Computed values

MoZnMg2N4 (space group I-42m) by r²SCAN -> ⟨q_Bader⟩(Mg) 1.70 e, ⟨q_Bader⟩(Zn) 1.11 e, ⟨q_Bader⟩(Mo) 2.25 e, ⟨q_Bader⟩(N) -1.69 e
La9In2Sn (space group P4/mmm) by r²SCAN -> ⟨q_Bader⟩(La) 0.60 e, ⟨q_Bader⟩(In) -1.76 e, ⟨q_Bader⟩(Sn) -1.85 e
H3PO4 (orthophosphoric acid) (space group P2_1/c) by r2SCAN+rVV10 -> ⟨q_Bader⟩(H) 0.68 e, ⟨q_Bader⟩(P) 3.89 e, ⟨q_Bader⟩(O) -1.48 e
C18H15BrF3NO (space group P1) by r2SCAN+rVV10 -> ⟨q_Bader⟩(C) 0.18 e, ⟨q_Bader⟩(H) 0.10 e, ⟨q_Bader⟩(O) -1.26 e, ⟨q_Bader⟩(N) -1.35 e, ⟨q_Bader⟩(Br) -0.10 e, ⟨q_Bader⟩(F) -0.68 e
MgAg2 (space group Cmcm) by r²SCAN -> ⟨q_Bader⟩(Mg) 1.56 e, ⟨q_Bader⟩(Ag) -0.78 e
Sn2Au3Ag3 (space group C2/m) by r²SCAN -> ⟨q_Bader⟩(Ag) 0.03 e, ⟨q_Bader⟩(Au) -0.44 e, ⟨q_Bader⟩(Sn) 0.61 e
CuAsSe2 (space group Pna2_1) by r²SCAN -> ⟨q_Bader⟩(Cu) 0.44 e, ⟨q_Bader⟩(As) 0.53 e, ⟨q_Bader⟩(Se) -0.49 e
InTa4 (space group C2/m) by r²SCAN -> ⟨q_Bader⟩(Ta) 0.11 e, ⟨q_Bader⟩(In) -0.45 e
InBaSi (space group Imma) by r²SCAN -> ⟨q_Bader⟩(Ba) 1.15 e, ⟨q_Bader⟩(In) -0.38 e, ⟨q_Bader⟩(Si) -0.77 e
YCuGa3 (space group I-4m2) by r²SCAN -> ⟨q_Bader⟩(Y) 1.65 e, ⟨q_Bader⟩(Cu) -0.36 e, ⟨q_Bader⟩(Ga) -0.43 e
BiLa3O7 (space group Cmcm) by r²SCAN -> ⟨q_Bader⟩(La) 2.16 e, ⟨q_Bader⟩(Bi) 2.60 e, ⟨q_Bader⟩(O) -1.30 e
Ce8CoS17 (space group C2/m) by r²SCAN -> ⟨q_Bader⟩(Ce) 1.96 e, ⟨q_Bader⟩(Co) 0.89 e, ⟨q_Bader⟩(S) -0.97 e
Li10AuN3 (space group P-6m2) by r²SCAN -> ⟨q_Bader⟩(Li) 0.85 e, ⟨q_Bader⟩(Au) -1.22 e, ⟨q_Bader⟩(N) -2.44 e
Ir9La2B6 (space group P6/mmm) by r²SCAN -> ⟨q_Bader⟩(La) 1.70 e, ⟨q_Bader⟩(Ir) -0.43 e, ⟨q_Bader⟩(B) 0.08 e
CsHI6 (space group P-1) by r2SCAN+rVV10 -> ⟨q_Bader⟩(Cs) 0.83 e, ⟨q_Bader⟩(H) 0.11 e, ⟨q_Bader⟩(I) -0.16 e
SnBaP2Se8 (space group P-3) by r2SCAN+rVV10 -> ⟨q_Bader⟩(Ba) 1.53 e, ⟨q_Bader⟩(Sn) 1.30 e, ⟨q_Bader⟩(P) 0.52 e, ⟨q_Bader⟩(Se) -0.48 e